Calculated properties

Compound; Space group; System; Functional; Electron effective mass m* [mₑ]
HfZrO4; P2/c; using the ZrTiO4 cell parameters; DFT (PBE); 0.65
AlGa5As6; P3m1; biaxial ε∥ = -1.2%, (0001) plane; DFT (PBEsol); 0.04
SnTiPb2O6; Pmm2; under +5.4% shear between [010] and [001]; LDA+U; 0.52
GaIn3Se3S; P3m1; +0.8% [11-20] uniaxial strain; PBE+D3(BJ); 0.08